Computed values

formula	space group	functional	remark	result
RuCu7	P4/mmm	DFT (r2SCAN)	-	mean atomic volume 12 Å3/atom
Cd6S5Se	C222	DFT (r2SCAN)	-	crystallographic density D$_x$ 4.876 g/cm3; average nearest-neighbor distance ⟨d$_{NN}$⟩ 2.554 Å; a 5.922 Å; lattice parameter b 17.75 Å; unit-cell edge length c 5.921 Å; average Cd-site bond length (4 nearest neighbors) 2.564 Å
MgCdZn$_2$Te$_4$	I$\bar{4}$2m	DFT-PBEsol	-	directional harmonic mean hole mass ⟨1/m$_h$*⟩⁻¹ 0.205 m₀
CsHS$_3$	P2$_1$	r²SCAN+SOC	doubtful	directional harmonic mean hole mass ⟨1/m$_h$*⟩⁻¹ 2.870 m₀